Computed values

| compound | symmetry | case | method | result |
|---|---|---|---|---|
| Ga5 Hf1 Mg2 | P-1 | neutral V_Mg center, 32-atom supercell | r2SCAN meta-GGA | mean radial displacement of the defect's first coordination shell (positive outward) -0.090 angstrom; largest host-atom relaxation distance 0.343 angstrom |
| Co1 Mn2 Zn1(110) surface | F-43m | 8.0 Å thick | r2SCAN meta-GGA | net magnetization 2.13 Bohr magnetons per atom |